First-principles data

* orthorhombic calcium titanium fluoride (Ca2TiF6) in Immm: r²SCAN+U calculated VBM–CBM gap 2.7 eV
* cubic Cs4SiBr3 in I-43m: r2SCAN shear modulus μ 4 GPa, Young's modulus 10 GPa
* CaHf5Pd in Pmma: r2SCAN net spin moment 0.0 Bohr magnetons per atom
* TiRu2O6 in Pnnm: r²SCAN+U volumetric mass density 6.04 g/cm³, formation energy with respect to competing phases 43 meV/atom
* double perovskite Ba2MgMoO6: r2SCAN mean atomic volume 13 Å³/atom
* Fe2VO5 in Cc: HSE06 calculated VBM–CBM gap 2.6 eV
* orthorhombic ordered Sr0.5Ca0.5HfO3 in Pmn21: r2SCAN shear modulus μ 97 GPa, Young's modulus 244 GPa
* orthorhombic MnCoSn intermetallic in Cmcm: r2SCAN volumetric mass density 8.31 g/cm³, formation energy with respect to competing phases 118 meV/atom, cohesive energy per atom 3.76 eV per atom, DOS(EF) 0.37 per eV per atom [expt.: MnCoSn (Ni2In type, P63/mmc): density 9.17 g/cm³ (295 K, X-ray density, X-ray powder diffraction)]